Simulation summary

## Ba$_2$IrO$_4$ (I4/mmm)
DFT-PBEsol results
second-order elastic constant C$_{33}$: 215.3 GPa
second-order elastic constant C$_{44}$: 43.38 GPa
Poisson's ratio (Voigt–Reuss–Hill average): 0.315
polycrystalline longitudinal sound velocity: 4.928 km/s
polycrystalline transverse sound velocity: 2.559 km/s
θ$_D$ from elastic constants: 346.2 K

## Ga$_2$Al$_4$As$_3$Sb$_3$ (P3m1)
DFT-r2SCAN results
θ$_D$ from elastic constants: 322.2 K

## CuGaSiSe$_4$ (Aem2)
PET-OMat-S (machine-learned potential) results
polycrystalline transverse sound velocity: 2.105 km/s
θ$_D$ from elastic constants: 240.8 K

## LuHI2 (P63/mmc), on the lattice of LaHI2
r2SCAN+D3(BJ) results
computed E$_g$ (direct): 3.049 eV

## Na$_2$AuGaF$_6$ (C2/m), -0.5% biaxial strain in the (100) plane
DFT-r2SCAN results
electron effective mass: 0.87 m_e

## SrMg3SiN4 (Cm)
DFT-r2SCAN results
calculated density: 3.598 g/cm³
mean distance to the closest neighbouring atom: 1.978 Å
lattice parameter along the a axis: 11.60 Å
lattice constant b: 3.296 Å
unit-cell parameter c: 8.276 Å
lattice parameter β (conventional cell): 134.5 °

## GaBiS$_2$ (C2/c)
DFT (LDA) results
volume: 22.1 Å³ per atom

## downeyite (SeO$_2$), at 1.5 GPa
rev-vdW-DF2 results
threshold energy for strong absorption (10 per micrometer): 3.738 eV
power reflection coefficient at 589 nm: 16.93 %
n at 589 nm: 2.398
589 nm extinction coefficient: 0.000
n at 193 nm: 1.630
193 nm extinction coefficient: 1.536
experiment: SeO2 (P42/mbc) at ambient pressure: refractive index 1.76 (at 589 nm)

## NbO2 (P-6m2)
r2SCAN+D3(BJ) results
ΔE$_f$: -2.46 eV atom⁻¹
experiment: NbO2 (I41/a): formation enthalpy -194 kcal/mol (298 K)

## V3WTi2C6 (P-3m1)
DFT-PBEsol results
volume: 9.4 Å³ per atom

## HfTi4N5 (Immm), -0.5% uniaxial strain along [010]
LAK results
average DOS within approximately ±0.2 eV of the Fermi level: 0.398 states/eV per atom

## CdTeSe$_2$ (C2/m)
r2SCAN+D3(BJ) results
bulk modulus B$_0$: 54 GPa

## Ru$_4$PtRh$_3$Co$_6$ (Pm)
DFT-PBEsol results
ΔE$_f$: 0.10 eV atom⁻¹

## GaScAl$_2$N$_4$ (I$\bar{4}$m2)
DFT-PBEsol results
directionally averaged hole effective mass (harmonic mean): 0.431 m_e

## AlGa$_4$NSb$_4$ (R3m)
PET-OMAD-S (machine-learned potential) results
ΔE$_f$: 0.02 eV atom⁻¹

## K$_2$CN$_2$ (C2/m)
DFT-HSE06 results
computed band gap: 4.46 eV

## ZrPtS4 (P2/c)
rVV10 results
remark: doubtful: it relaxed to a cell whose proportions differ from the given one's by over 8%
volume: 21.4 Å³ per atom

## Li$_2$Ge$_2$S$_3$ (C2/m), on the lattice of Li2Ge2Se3
DFT-HSE06 results
threshold energy for strong absorption (10 per micrometer): 2.531 eV
power reflection coefficient at 589 nm: 25.38 %
n at 589 nm: 3.028
589 nm extinction coefficient: 0.081
n at 193 nm: 2.026
193 nm extinction coefficient: 1.298

## Pb3STeSe (C2/m), +1.2% biaxial strain in the (100) plane
AM05 results
electron effective mass: 0.13 m_e

## FeNi$_5$Al$_2$ (I4/mmm)
PET-OMat-S (machine-learned potential) results
bulk modulus B$_0$: 165 GPa

## SnHBr$_3$ (P6$_3$)
r2SCAN+D3(BJ) results
frequency of the lowest Γ-point optical mode (negative values denote imaginary frequencies): 36.23 cm^-1

## C$_9$Fe$_3$O$_9$Te$_2$ (P$\bar{1}$), at 0.5 GPa
B1WC results
computed E$_g$ (direct): 2.860 eV

## MnPt3 (P4/mmm), +2.4% biaxial strain in the (001) plane
DFT-PBEsol results
out-of-plane strain ε$_⊥$ for the (001) orientation: -2.654 %

## YTaN$_2$O (P4mm), at 10 GPa
DFT-r2SCAN results
bulk modulus B$_0$: 202 GPa